According to optB88-vdW//r2SCAN+rVV10, the reaction O-H* + Hf(MeCp)2Me2 → O-Hf(MeCp)2Me* + CH4 (Hf(MeCp)2Me2 = dimethylbis(methylcyclopentadienyl)hafnium) on TiN(111) ending in a complete oxygen layer at the would-be nitrogen sites, with every third O atom bonded to H (1.62 nm² supercell) (remark: r2SCAN+rVV10 missed its lab check on barriers; a higher saddle may lie on the way) has an activation barrier from the adsorbed state of 0.72 eV and an apparent barrier (transition state vs. separated reactants) of -0.45 eV.